First-principles data

| Formula | Symmetry | Method | Remark | Highest-frequency Γ mode without LO–TO splitting [cm-1] | lab value |
|---|---|---|---|---|---|
| CaZn2As2 | P-3m1 | r²SCAN | without LO-TO splitting | 217 | - |
| monoclinic Y4N2SeS2 | C2/m | r²SCAN | without LO-TO splitting | 656 | - |
| MnTi2S6 | P-3m1 | r2SCAN+rVV10 | has imaginary modes; without LO-TO splitting | 406 | - |
| monoclinic CdAg2SiSeS3 | Cm | r²SCAN | without LO-TO splitting | 499 | - |
| Ho3Al5O12 | Ia-3d | r²SCAN | without LO-TO splitting | 875 | - |
| rocksalt SrSe | - | r2SCAN+rVV10 | without LO-TO splitting | 141 | zone-centre TO phonon = 141 cm⁻¹ |
| tetragonal Zn2Tl2RbF7 | I4/mmm | r²SCAN | without LO-TO splitting | 389 | - |
| orthorhombic AlFeMg14O16 | Pmmm | r2SCAN+U | has imaginary modes; without LO-TO splitting | 688 | - |